DFT results

With r2SCAN+U, we obtain for CoAs₂O₄ [#84] (evaluated at temperature T = 600 K) a lattice thermal conductivity (a) of 2.1 W/(m K), a lattice thermal conductivity (b) of 2.1 W/(m K) and a lattice thermal conductivity (c) of 3.8 W/(m K).